formula	symmetry	system	functional	remark	mean electron effective mass [m_e]
1T-tin disulfide	-	two-dimensional crystal, 3-layer	r²SCAN+D3(BJ)	-	0.38
K4NiPdAs4	C2/m	-	DFT-PBE	doubtful: the gap is so narrow that the bands may be inverted	0.27